{"compound": "TiMoN2", "space_group": "Imm2", "method": "r²SCAN", "maximum distance from Ti to its first-shell neighbors [Å]": 2.172}